Computed values

Compound, Symmetry, Case, Theory, Frequency below which heat is carried (50%) [cm-1], Frequency below which heat is carried (90%) [cm-1]
YbClF, No. 129, at 600 kelvin, r²SCAN, 49, 266
spinel MnSc₂S₄, -, at 600 kelvin, r²SCAN, 49, 150
LaYV₂O₈ (lanthanum yttrium vanadium oxide), No. 119, at 300 kelvin, r²SCAN, 61, 172
NbPt2, Immm, at 300 K, r²SCAN, 83, 179
K₄SnTe₂Se₂, No. 62, at 300 kelvin, r2SCAN+rVV10, 20, 57
Fe(SeO₄)F, No. 15, at 300 kelvin, r2SCAN+U, 63, 282
Li₁₀Zn₄O₉ (lithium zinc oxide), No. 137, at 300 kelvin, r²SCAN, 67, 174
KPrTe2, R-3m, at 300 K, r2SCAN+rVV10, 50, 103
Bi₂In₃S₇ (bismuth indium sulfide), No. 36, at 300 kelvin, r2SCAN+rVV10, 27, 100
InSbS, C2/m, at 300 K, r2SCAN+rVV10, 35, 78
BaB5O7F3, Cmc21, at 300 K, r²SCAN, 166, 601
PtSiSb, No. 61, at 600 kelvin, r²SCAN, 58, 102
Sn2Te5, C2/m, at 300 K, r2SCAN+rVV10, 29, 80
BaGe₂As₂, No. 105, at 300 kelvin, r2SCAN+rVV10, 27, 82
MgTa₂O₆ (magnesium tantalum oxide), No. 60, at 600 kelvin, r²SCAN, 60, 237
K₂CaZrSe₄ (potassium calcium zirconium selenide), No. 10, at 600 kelvin, r2SCAN+rVV10, 60, 131
Gd₂SnI₂ (gadolinium tin iodide), No. 164, at 300 kelvin, r2SCAN+rVV10, 39, 99
Co21Sn2B6, Fm-3m, at 300 K, r²SCAN, 69, 166
Ni2SiO4, Fd-3m, at 300 K, r2SCAN+U, 91, 208
Y₂CSe, No. 160, at 600 kelvin, r²SCAN, 95, 167
Bi₂Mg₄O₉ (bismuth magnesium oxide), No. 165, at 300 kelvin, r²SCAN, 61, 103
MgGaAlTe4, I-4, at 600 K, r2SCAN+rVV10, 32, 75
wurtzite-stannite Cu2ZnGeS4, Pmn21, at 600 K, r²SCAN, 40, 71
orthorhombic BaNb₂O₆, No. 20, at 300 kelvin, r²SCAN, 52, 285
Mg₃₁NiO₃₂ (magnesium nickel oxide), No. 221, at 600 kelvin, r2SCAN+U, 78, 359
MgIrO₄ (magnesium iridium oxide), No. 30, at 600 kelvin, r²SCAN, 84, 189
MoSeS, No. 187, at 600 kelvin, r2SCAN+rVV10, 93, 153
Zn₂SiTe₄, No. 121, at 600 kelvin, r2SCAN+rVV10, 31, 66
MgS (magnesium sulfide), No. 186, at 600 kelvin, r²SCAN, 95, 190
Ba3InRhO6, R-3c, at 300 K, r²SCAN, 59, 173
SrNb8O14, Pbam, at 600 K, r²SCAN, 75, 246
Zn2SnSiN4, I-4, at 300 K, r²SCAN, 74, 118